Computed values

formula & case & theory & remark & net Rh atom uptake per ALD cycle at 200 °C [atoms/nm²] \\
\hline
thermal ALD of Rh on Rh(111) from Rh(C2H4)2(acac), then chd & doses: 10 Pa for 2 s then 100 Pa for 10 s, with 5 s purges, acac: acetylacetonate, chd: 1,3-cyclohexadiene & a mean-field microkinetic model on r2SCAN+rVV10//rev-vdW-DF2 (worse than guessing on published processes) & this model missed its lab check; the model has no sink for the precursor's carbon, so any that stays limits growth; the slab's lower magnetic state isn't used; no growth of Rh; that may be false, as this functional puts deposition too far uphill & 0.11 \\